Formula; Space group; Functional; Remark; Result
Ag₁₆CEu₆; Im3̄m, #229; PBE+U; -; lattice parameter along the a axis 10.12 Å
Co₄IrTi; F4̄3m, #216; mBEEF; doubtful; total magnetic moment per atom 1.06 μ_B/atom